DFT results

Crystal & Symmetry & Case & Theory & Remark & Result \\
\hline
trigonal Sn2As2Te5 & P-3m1, trigonal & ε_biax = -1.5% in the (0001) plane, all other strains zero & r²SCANh & doubtful & calculated band gap 0.4 eV \\
monoclinic FeNb2TeS5 & Cm, monoclinic & - & r²SCAN+rVV10 & - & magnetization M 0.3 μ_B/atom \\